Calculated properties

With HSE06, we obtain for Mo2NiO6 in Pbcn an atomic volume of 11 Å³ per atom.
With r2SCAN, we obtain for B11CRb2 in P4mm an atomic volume of 11 Å³ per atom.
Calculations on BrCsF4Tl4 in P2/m with PBEsol yield an atomic volume of 25 Å³ per atom.
With r2SCAN, we obtain for CuS3SrV in Cmcm an atomic volume of 19 Å³ per atom.